Computed values

With the Bethe-Salpeter equation (on r²SCAN's bands), we obtain for Hg2CdCl2F4 in P-3m1 a Bethe-Salpeter binding energy E_b of the first singlet exciton of 0.826 eV, a first bright exciton energy above S_1 of 0.000 meV, a total oscillator strength density of the lowest-lying bright exciton of 0.14 per nm³, a f_osc (first bright exciton, optimal polarization) of 0.2 per nm³ and an exciton singlet–triplet splitting of 323.6 meV.
With the Bethe-Salpeter equation (on r²SCAN's bands), we obtain for potassium indium niobium sulfide (K₂InNbS₄) in #121 a Bethe-Salpeter binding energy E_b of the first singlet exciton of 0.603 eV, a first bright exciton energy above S_1 of 118 meV, a total oscillator strength density of the lowest-lying bright exciton of 2.11 per nm³, a f_osc (first bright exciton, optimal polarization) of 6.3 per nm³ and an exciton singlet–triplet splitting of 42.0 meV.
Calculations on Rb₂SCl₆ in #225 (gap: G0W0) with the Bethe-Salpeter equation (on r²SCAN's bands) yield a Bethe-Salpeter binding energy E_b of the first singlet exciton of 0.797 eV, an offset of the lowest optically bright exciton above S_1 of 30 meV, a total oscillator strength density of the lowest-lying bright exciton of 0.24 per nm³, a f_osc (first bright exciton, optimal polarization) of 0.2 per nm³ and an exciton singlet–triplet splitting of 1006.6 meV.
Calculations on CsKO in P4/nmm with the Bethe-Salpeter equation (on r²SCAN's bands) yield a Bethe-Salpeter binding energy E_b of the first singlet exciton of 0.566 eV, a first bright exciton energy above S_1 of 0.000 meV, a splitting between the lowest singlet and the first non-dark singlet of 0.000 meV, a total oscillator strength density of the lowest-lying bright exciton of 0.19 per nm³, a f_osc (first bright exciton, optimal polarization) of 0.3 per nm³ and an exciton singlet–triplet splitting of 13.5 meV.
Calculations on rubidium gold tungsten oxide (Rb₇Au₃W₂O₈) in #164 with the Bethe-Salpeter equation (on r²SCAN's bands) yield a Bethe-Salpeter binding energy E_b of the first singlet exciton of 0.671 eV, a first bright exciton energy above S_1 of 0.000 meV, a splitting between the lowest singlet and the first non-dark singlet of 0.000 meV, a total oscillator strength density of the lowest-lying bright exciton of 0.28 per nm³, a f_osc (first bright exciton, optimal polarization) of 0.4 per nm³ and an exciton singlet–triplet splitting of 411.0 meV.
With the Bethe-Salpeter equation (on r²SCAN's bands), we obtain for mercury fluoride (HgF₂) in #225 a Bethe-Salpeter binding energy E_b of the first singlet exciton of 0.390 eV and an exciton singlet–triplet splitting of 59.2 meV.
With the Bethe-Salpeter equation (on r²SCAN's bands), we obtain for melilite-type Be₂LiNa₂F₇ (gap: G0W0) a Bethe-Salpeter binding energy E_b of the first singlet exciton of 2.295 eV, a first bright exciton energy above S_1 of 65 meV, a splitting between the lowest singlet and the first non-dark singlet of 65 meV, a total oscillator strength density of the lowest-lying bright exciton of 0.30 per nm³, a f_osc (first bright exciton, optimal polarization) of 0.4 per nm³ and an exciton singlet–triplet splitting of 234.8 meV.
Calculations on MgBr2 in R-3m with the Bethe-Salpeter equation (on r²SCAN's bands) yield a Bethe-Salpeter binding energy E_b of the first singlet exciton of 0.405 eV, a first bright exciton energy above S_1 of 0.000 meV, a total oscillator strength density of the lowest-lying bright exciton of 1.17 per nm³ and an exciton singlet–triplet splitting of 113.5 meV.